Computed values

1. Co4Cu in P-6m2: MACE-MPA-0 (machine-learned potential) G<sub>H</sub> 78.44 GPa, isotropic Young's modulus in the Voigt–Reuss–Hill (VRH) scheme 205.4 GPa, c<sub>11</sub> 301.7 GPa, c<sub>12</sub> 149.8 GPa, c<sub>13</sub> 93.09 GPa, c<sub>33</sub> 342.9 GPa
2. Cu<sub>12</sub>GaGe<sub>3</sub> in Fmm2: PET-OMAD-S (machine-learned potential) G<sub>H</sub> 43.67 GPa, isotropic Young's modulus in the Voigt–Reuss–Hill (VRH) scheme 117.5 GPa, Γ-point frequency of the computational cell's topmost phonon branch 236.4 1/cm, ΔE<sub>mix</sub> vs. Pmmn Cu<sub>3</sub>Ge and Pmmn Cu<sub>3</sub>Ga -2.322 meV per atom, ν<sub>VRH</sub> 0.345, longitudinal acoustic velocity (polycrystalline average) 4.533 km s⁻¹
3. CaPt<sub>6</sub>B<sub>2</sub> in P6/mmm: PET-OMat-S (machine-learned potential) G<sub>H</sub> 37.72 GPa, isotropic Young's modulus in the Voigt–Reuss–Hill (VRH) scheme 104.8 GPa, c<sub>11</sub> 241.6 GPa, c<sub>12</sub> 113.1 GPa, c<sub>13</sub> 87.74 GPa, c<sub>33</sub> 363.4 GPa
4. Ag<sub>4</sub>Cd<sub>2</sub>SnGeS<sub>8</sub> in Pm: PET-OMAD-S (machine-learned potential) G<sub>H</sub> 15.43 GPa, isotropic Young's modulus in the Voigt–Reuss–Hill (VRH) scheme 42.59 GPa, Γ-point frequency of the computational cell's topmost phonon branch 366.5 1/cm, ΔE<sub>mix</sub> vs. Pmn21 Ag<sub>2</sub>CdGeS<sub>4</sub> and Pmn21 Ag<sub>2</sub>CdSnS<sub>4</sub> 2.058 meV per atom, ν<sub>VRH</sub> 0.380, longitudinal acoustic velocity (polycrystalline average) 4.000 km s⁻¹
5. Y4AuCu2Zn in R-3m: PET-OMAD-S (machine-learned potential) G<sub>H</sub> 32.27 GPa, isotropic Young's modulus in the Voigt–Reuss–Hill (VRH) scheme 84.60 GPa, c<sub>11</sub> 120.5 GPa, c<sub>12</sub> 53.66 GPa, c<sub>13</sub> 50.42 GPa, c<sub>33</sub> 120.9 GPa
6. TiPdCuIn in F-43m: MACE-MPA-0 (machine-learned potential) G<sub>H</sub> 42.06 GPa, isotropic Young's modulus in the Voigt–Reuss–Hill (VRH) scheme 113.3 GPa, c<sub>11</sub> 144.3 GPa, c<sub>12</sub> 113.7 GPa, c<sub>44</sub> 80.33 GPa, ν<sub>VRH</sub> 0.347
7. SrAs<sub>2</sub>S<sub>4</sub> in P1: PBEsol G<sub>H</sub> 8.91 GPa, isotropic Young's modulus in the Voigt–Reuss–Hill (VRH) scheme 23.52 GPa, ν<sub>VRH</sub> 0.319, longitudinal acoustic velocity (polycrystalline average) 3.106 km s⁻¹, polycrystalline transverse sound velocity 1.600 km s⁻¹, Debye temperature derived from elastic moduli 182.6 K
8. AgZnAlSe<sub>3</sub> in P1: r2SCAN G<sub>H</sub> 21.85 GPa, isotropic Young's modulus in the Voigt–Reuss–Hill (VRH) scheme 58.50 GPa, ν<sub>VRH</sub> 0.339, longitudinal acoustic velocity (polycrystalline average) 4.218 km s⁻¹, polycrystalline transverse sound velocity 2.083 km s⁻¹, Debye temperature derived from elastic moduli 241.3 K
9. InGaAl3P5 in R3m: PET-OMat-S (machine-learned potential) G<sub>H</sub> 43.59 GPa, isotropic Young's modulus in the Voigt–Reuss–Hill (VRH) scheme 109.7 GPa, c<sub>11</sub> 139.6 GPa, c<sub>12</sub> 46.59 GPa, c<sub>13</sub> 38.03 GPa, c<sub>33</sub> 155.6 GPa
10. HfGeSi2O8 in Cmm2: SevenNet-0 (machine-learned potential) G<sub>H</sub> 129.9 GPa, isotropic Young's modulus in the Voigt–Reuss–Hill (VRH) scheme 330.1 GPa, ν<sub>VRH</sub> 0.271, longitudinal acoustic velocity (polycrystalline average) 8.130 km s⁻¹, polycrystalline transverse sound velocity 4.558 km s⁻¹, Debye temperature derived from elastic moduli 709.8 K
11. Fe<sub>5</sub>Ir in P4/mmm: PET-OMat-S (machine-learned potential) G<sub>H</sub> 84.64 GPa, isotropic Young's modulus in the Voigt–Reuss–Hill (VRH) scheme 213.8 GPa, c<sub>11</sub> 227.2 GPa, c<sub>12</sub> 95.32 GPa, c<sub>13</sub> 119.6 GPa, c<sub>33</sub> 230.1 GPa
12. In<sub>4</sub>Al<sub>4</sub>As<sub>5</sub>PSb<sub>2</sub> in P1: SevenNet-l3i5+D3(BJ) (machine-learned potential) G<sub>H</sub> 22.78 GPa, isotropic Young's modulus in the Voigt–Reuss–Hill (VRH) scheme 60.50 GPa, Γ-point frequency of the computational cell's topmost phonon branch 413.6 1/cm, ΔE<sub>mix</sub> vs. Cm In<sub>2</sub>Al<sub>2</sub>P<sub>3</sub>Sb and Cm In<sub>2</sub>Al<sub>2</sub>As<sub>3</sub>Sb -1.357 meV per atom, ν<sub>VRH</sub> 0.328, empirical Vickers hardness estimate 3.440 GPa
13. Ta4Nb4Ru in I4/mmm: PET-OMat-S (machine-learned potential) G<sub>H</sub> 43.38 GPa, isotropic Young's modulus in the Voigt–Reuss–Hill (VRH) scheme 121.1 GPa, c<sub>11</sub> 272.0 GPa, c<sub>12</sub> 153.6 GPa, c<sub>13</sub> 156.1 GPa, c<sub>33</sub> 273.5 GPa
14. Sc<sub>6</sub>IrAg<sub>5</sub> in Cmmm: PET-OMAD-S (machine-learned potential) G<sub>H</sub> 36.81 GPa, isotropic Young's modulus in the Voigt–Reuss–Hill (VRH) scheme 97.81 GPa, ν<sub>VRH</sub> 0.329, longitudinal acoustic velocity (polycrystalline average) 4.412 km s⁻¹, polycrystalline transverse sound velocity 2.229 km s⁻¹, Debye temperature derived from elastic moduli 280.3 K
15. MgNb<sub>2</sub>C in Cm: HSE06 G<sub>H</sub> 74.45 GPa, isotropic Young's modulus in the Voigt–Reuss–Hill (VRH) scheme 189.2 GPa, ν<sub>VRH</sub> 0.271, longitudinal acoustic velocity (polycrystalline average) 6.372 km s⁻¹, polycrystalline transverse sound velocity 3.572 km s⁻¹, Debye temperature derived from elastic moduli 471.6 K
16. ZrCu<sub>6</sub>Ga<sub>6</sub> in Immm: MACE-MPA-0 (machine-learned potential) G<sub>H</sub> 52.69 GPa, isotropic Young's modulus in the Voigt–Reuss–Hill (VRH) scheme 135.9 GPa, ν<sub>VRH</sub> 0.290